Calculated properties

crystal, space group, method, net moment [μB/atom]
Mn₂Fe₃Ge, "I4₁/amd, No. 141", r2SCAN, 0.00
Ba₂Mn₃Sb₂O₂, "I4/mmm, No. 139", r2SCAN, 0.00